First-principles data

* scandium gallium oxide Sc3GaO6 [R-3]: DFT-HSE06 calculated band gap 6.26 eV
* Zr3RuRhPtIn3 [P-6]: DFT (LDA) calculated band gap 0.00 eV